Ir interstitial in a-La2O3, q = -1, midgap Fermi level, mean over the most stable site in each supercell by DD-PBE0 on r2SCAN geometries (remark: not checked against measurements; a learned potential made the glass; charge or spin leaves the guest in some cells; an electronic state is unsure; the glass settled further in some cells) => solution energy (against a free Ir atom) -3.51 eV
ZrN [Fm-3m], interstitial In by PBEsol on r2SCAN geometries (remark: not checked against measurements; it pushes an atom of N off its site) => solution energy (against bulk In) 12.23 eV
Mo interstitial in a-WO3, q = +6, midgap Fermi level, mean over the most stable site in each supercell by r2SCAN (remark: not checked against measurements; a learned potential made the glass; the glass settled further in some cells) => solution energy (against bulk Mo) -7.79 eV, solution energy (against a free Mo atom) -13.40 eV
ScAl [Pm-3m], K on Sc's site by r2SCAN (remark: not checked against measurements; may not be converged with the cell's size) => solution energy (against bulk K and bulk Sc) 3.07 eV
amorphous La2Si2O7, one triplet O2 molecule, at one cell's lowest site, centred 2.81 Å from the nearest atom of the undisturbed glass, closest contact O to O 2.65 Å by PBE0-D3(BJ) on r2SCAN+rVV10 geometries (remark: not checked against measurements; a learned potential made the glass; the search can miss sites where the gas takes an electron or reacts) => solution energy (from the free gas, negative if bound) -0.05 eV
Os [P6_3/mmc], niobium at a substitutional site (Nb_Os) by RPBE on r2SCAN geometries (remark: not checked against measurements) => solution energy (against bulk Nb) -0.53 eV
IrO2 [P42/mnm], S trapped at a vacancy of O, S next to 3 Ir and 1 O, including the vacancy's formation, S taken from H2S with release of H2, removed O referred to the pure element by PBEsol on rescaled r2SCAN geometries (remark: not checked against measurements) => solution energy (without zero-point energy) 2.65 eV, solution energy (with zero-point energy from r2SCAN) 2.60 eV
MoC [P-6m2], substitutional germanium impurity at the carbon site (Ge_C) by RPBE on r2SCAN geometries (remark: not checked against measurements) => solution energy (against bulk Ge and diamond) 3.85 eV